Q: What does r²SCAN+rVV10 give for Sn2GeSiO8 [C2/m]?
A: The electron effective mass is 0.26 m₀.

Task: estimate the DFT-PBEsol result for Ba₆ZrS₈ [Fm3̄m].
Answer: electron effective mass 0.57 m₀

Task: estimate the TASK result for BaSr2O3 [P-3m1].
Answer: electron effective mass 0.56 m₀

Task: estimate the DFT (r2SCAN) result for CsRbNa₂Se₂ [P4mm].
Answer: electron effective mass 0.27 m₀

Q: What does mTASK give for Ba₂AuN [R3̄m]?
A: The electron effective mass is 0.30 m₀.

Task: estimate the DFT-PBEsol result for Ga₃Al₃P₄Sb₂ [Pmm2] (remark: doubtful).
Answer: electron effective mass 0.31 m₀

Task: estimate the hybrid DFT (HSE06) result for SrMgBiH [P4/nmm].
Answer: electron effective mass 0.32 m₀

Task: estimate the r²SCAN+rVV10 result for W₂Mo₂Te₅SSe₂ [Pm].
Answer: electron effective mass 0.87 m₀

Q: What does WC give for SrZrO₂Te [P4mm]?
A: The electron effective mass is 0.39 m₀.

Task: estimate the DFT-PBEsol result for Cs₂P₂SO₅ [Imm2].
Answer: electron effective mass 0.68 m₀

Q: What does DFT (r2SCAN) give for LiIrS₂ [P6₃/mmc]?
A: The electron effective mass is 0.45 m₀.

Task: estimate the hybrid DFT (HSE06) result for Al₄Sn₂TeS [I4̄].
Answer: electron effective mass 0.17 m₀

Task: estimate the DFT (LDA) result for Pb4Sn2SeSTe4 [Cm] (remark: doubtful: the gap is so narrow that the bands may be inverted).
Answer: electron effective mass 0.11 m₀

Task: estimate the DFT (r2SCAN) result for Cd₄HgSTe₄ [R3m].
Answer: electron effective mass 0.05 m₀

Q: What does mBEEF give for BaMg₂P₂O₈ [P3̄]?
A: The electron effective mass is 0.57 m₀.

Task: estimate the r²SCAN+D3(BJ) result for YGaSe₃ [P3m1].
Answer: electron effective mass 0.16 m₀